| Formula | Symmetry | System | Functional | Remark | Energy of the highest-frequency phonon mode [meV] |
|---|---|---|---|---|---|
| As2CaPd5 | Immm | - | DFT-r2SCAN | - | 33 |
| GaNi4Sc5 | P4/mmm | - | DFT-r2SCAN | - | 35 |
| AgCu4Zr | F-43m | - | DFT-r2SCAN | - | 40 |
| Mg2Pt5B | I4mm | - | DFT-r2SCAN | - | 86 |
| MoPZr | P-62m | - | DFT-r2SCAN | - | 54 |
| BaPdSi | P213 | - | DFT-r2SCAN | - | 40 |
| ZrTiAs | I4/mmm | - | DFT-r2SCAN | - | 44 |
| Ta5Mo4Mn | P4/mmm | - | PBEsol+SOC | - | 34 |
| AuHf2 | I4/mmm | - | DFT-r2SCAN | - | 21 |
| AlGa3Ti4 | Pmmm | - | DFT-r2SCAN | - | 44 |
| Al3Sc4Zn | R-3m | - | DFT-r2SCAN | - | 43 |
| Pt5SbY | P4/mmm | - | DFT-r2SCAN | - | 27 |
| Föppl-structure Li2O2 | - | p-type carriers | PBEsol on HSE06 bands+SOC | At their thermal speed the carriers would travel less than 0.5 nm between collisions, so transport in bands, which the calculation assumes, doesn't hold | 100 |
| α-WB | I41/amd | - | PBEsol+SOC | - | 86 |
| CSnTi2 MAX phase | - | - | DFT-r2SCAN | - | 77 |
| BaCu2Pt3 | P6/mmm | - | PBEsol+SOC | - | 32 |